Calculated properties

formula  symmetry  theory  result
Mg3AgAu2  P-3m1, No. 164  r2SCAN meta-GGA  minimum magnesium–gold bond distance d_min 2.78 Å; minimum magnesium–silver bond distance d_min 2.84 Å
K2In2SnSe6  C2/m  r2SCAN+rVV10  E_f -0.9 eV/atom
C4H6CoO6  P2_1/c, No. 14  HSE06 hybrid DFT  theoretical smallest direct gap 4.79 eV
C6H5Cl3KNO5Ru  P-1, No. 2  HSE06 hybrid DFT  theoretical smallest direct gap 3.25 eV; theoretical band gap including spin-orbit coupling 3.19 eV
Zr6MnIr5  Cmmm, No. 65  r2SCAN meta-GGA  D(EF) with spin-orbit interaction 0.76 per eV per atom; E_coh with spin-orbit coupling 6.46 eV/atom
Sc3MnRu2  P4/mmm, No. 123  r2SCAN meta-GGA  E_f -0.5 eV/atom
K2Mg(CO3)2  R-3m, No. 166  r2SCAN meta-GGA  in-plane (ab) hole effective mass 1.4 m_0; effective mass of holes in the c direction 28 m_0
SrLa3Ir8  R3m  r2SCAN meta-GGA  Fermi-level DOS projected onto Sr 4d orbitals (per eV per Sr atom) 0.19; Fermi-level DOS projected onto La 5d orbitals (per eV per La atom) 0.30; Fermi-level DOS projected onto La 4f orbitals (per eV per La atom) 0.050; Fermi-level DOS projected onto Ir 5d orbitals (per eV per Ir atom) 1.02